monoclinic Cl1 O1 Sr1 (C2/m, no. 12) by r2SCAN+D3(BJ) (remark: doubtful: it relaxed to a cell whose proportions differ from the given one's by over 8%) => hole mass (harmonic mean over directions) 5.439 m_e
NaScTe2 (P-3m1) by TASK => hole mass (harmonic mean over directions) 0.336 m_e
monoclinic Br6 In1 Y1 (C2, no. 5) by DFT (LDA) (remark: doubtful) => hole mass (harmonic mean over directions) 1.312 m_e
monoclinic Ra1 Se2 (C2/c, no. 15) by DFT-r2SCAN (remark: doubtful) => hole mass (harmonic mean over directions) 1.478 m_e
hexagonal K1 Nb1 Te2 (P6$_3$/mmc, no. 194) by DFT-r2SCAN => hole mass (harmonic mean over directions) 0.702 m_e
rhombohedral Cs1 Na1 S1 (R$\bar{3}$m, no. 166) by DFT-r2SCAN (remark: doubtful) => hole mass (harmonic mean over directions) 4.314 m_e
monoclinic Bi1 La3 O3 (C2/m, no. 12) by DFT-HSE06 (remark: doubtful) => hole mass (harmonic mean over directions) 0.275 m_e
triclinic Pb3 Se2 Te4 Zn3 (P1, no. 1) by r2SCAN+rVV10 => hole mass (harmonic mean over directions) 0.393 m_e, shear modulus (Hill average) 11.87 GPa, Young's modulus (Hill average) 30.51 GPa, highest zone-centre vibration of the computed cell 250.2 cm⁻¹, energy of mixing from PbZnSe2 and PbZnTe2 in the R3m structure 5.247 meV/atom, Poisson's ratio (Hill average) 0.285
rhombohedral Ag1 Ir1 S2 (R3m, no. 160) by DFT-PBEsol (remark: doubtful: the gap is so narrow that the bands may be inverted) => hole mass (harmonic mean over directions) 1.005 m_e
monoclinic F2 Lu1 O6 Sc1 Se2 (Pm, no. 6) by DFT-r2SCAN (remark: doubtful) => hole mass (harmonic mean over directions) 2.093 m_e
tetragonal Ag2 Mn1 S4 Sn1 (I$\bar{4}$2m, no. 121) by DFT-PBEsol (remark: doubtful: the gap is so narrow that the bands may be inverted) => hole mass (harmonic mean over directions) 1.320 m_e
monoclinic Ba1 Hf1 Li2 S1 Se3 (Cm, no. 8) by AM05 => hole mass (harmonic mean over directions) 0.786 m_e